Simulation summary

β-tin Si [I41/amd, No. 141] | GFN1-xTB (tight binding) | shear modulus (Hill average) 63.39 GPa | Young's modulus (Hill average) 161.4 GPa | elastic constant C11 216.4 GPa | elastic constant C12 58.49 GPa | elastic constant C13 94.74 GPa | elastic constant C33 146.5 GPa [experiment: Si (Fd-3m): shear modulus = 65 GPa, Young's modulus = 162 GPa]
zinc-blende AlP, -1.2% biaxial strain in the (001) plane | DFT (PBEsol) | shear modulus (Hill average) 45.81 GPa | Young's modulus (Hill average) 117.7 GPa | energy relative to the unstrained cell 2.398 meV/atom | mean in-plane stress, positive in tension -1.578 GPa | Poisson's ratio (Hill average) 0.285